formula; case; theory; remark; dissociation energy at 0 K [eV]
gas-phase dissociation Hf(NMe2)3(OAc) → Hf(NMe2)3 + OAc; -; r2SCAN-D4//ωB97X-D3(BJ); not checked against measurements; 5.49
the gas-phase dissociation CuF(hfac) → CuF + hfac; hfac: hexafluoroacetylacetonato; B2GP-PLYP-D3(BJ)//ωB97X-D3(BJ); not checked against measurements; 2.91
the gas-phase dissociation SbMe2Ph → SbMePh + CH3; -; ωB97M-V//ωB97X-D3(BJ); not checked against measurements; 2.47
gas-phase dissociation GeMe3(dmp) → GeMe3 + dmp; dmp: 3-dimethylaminopropyl; r2SCAN-D4//ωB97X-D3(BJ); not checked against measurements; 3.03
gas-phase dissociation In(NH2)(NHtBu)2 → In(NH2)(NHtBu) + NHtBu; -; B2GP-PLYP-D3(BJ)//ωB97X-D3(BJ); not checked against measurements; 2.83
gas-phase dissociation MnCp(CO)(OH2) → MnCp(CO) + H2O; -; B2GP-PLYP-D3(BJ)//ωB97X-D3(BJ); "not checked against measurements; a ground state's spin is unsure; spin-contaminated"; 0.32
gas-phase dissociation SeMe(OSiMe3) → SeMe + OSiMe3; -; PBE0-D3(BJ)//ωB97X-D3(BJ); not checked against measurements; 2.69
gas-phase dissociation Nb(SiMe3)F4 → Nb(SiMe3)F3 + F; -; B2GP-PLYP-D3(BJ)//ωB97X-D3(BJ); not checked against measurements; 5.39
the gas-phase dissociation InCl2(hfac) → InCl(hfac) + Cl; hfac: hexafluoroacetylacetonato; ωB97M-V//ωB97X-D3(BJ); not checked against measurements; 3.89
the gas-phase dissociation Zr(NMe2)3(O2CH) → Zr(NMe2)3 + O2CH; -; PBE0-D3(BJ)//ωB97X-D3(BJ); not checked against measurements; 5.45
the gas-phase dissociation Te(NH2)(OtBu) → Te(OtBu) + NH2; -; CCSD(T)//ωB97X-D3(BJ); not checked against measurements; 2.42
gas-phase dissociation Mo(vtms)(CO)5 → Mo(vtms)(CO)4 + CO; vtms: vinyltrimethylsilane; r2SCAN-D4//ωB97X-D3(BJ); "not checked against measurements; a structure keeps a stray imaginary mode"; 1.40
gas-phase dissociation SbMe2(NEtMe) → SbMe2 + NEtMe; -; ωB97M-V//ωB97X-D3(BJ); not checked against measurements; 2.19
dissociation of AlCl(NiPr₂) into Al(NiPr₂) and Cl in the gas phase; -; CCSD(T)//ωB97X-D3(BJ); not checked against measurements; 3.29
gas-phase dissociation V(NtBu)Cl3 → VCl3 + NtBu; -; PBE0-D3(BJ)//ωB97X-D3(BJ); "not checked against measurements; the double hybrid and the other functionals disagree"; 3.62
gas-phase dissociation Ni(OH)(iPr-amd) → Ni(OH) + iPr-amd; iPr-amd: N,N'-diisopropylacetamidinato; r2SCAN-D4//ωB97X-D3(BJ); not checked against measurements; 3.88